Computed values

When the reaction B-C + HBr → B-Br + H-C of one molecule with one B-C bond in amorphous SiBCN network in which 8% of the atoms are hydrogen (simulation cell Si28B24N54C8H10) (at one 1.61 Å bond picked for a low transition state and for a low product, with the attacked B bonded to 2 N and 1 C, and the leaving C to 4 B at angles of 109°, 111° and 118° to the bond, with the molecule beside it, before it reacts) is calculated with r2SCAN+rVV10 (remark: the glass is a bond-switching model), the atoms-in-molecules (AIM) charge on the B undergoing attack is 2.15 e, the Bader charge of the leaving carbon is -2.47 e, the AIM charge on the bromine atom from the reactant molecule is -0.38 e and the QTAIM charge of the transferred H atom is 0.28 e.